Computed values

Crystal & Symmetry & Method & Compression modulus [GPa] \\
\hline
Ca8Zn2Ga & C2/m & r²SCAN & 25 \\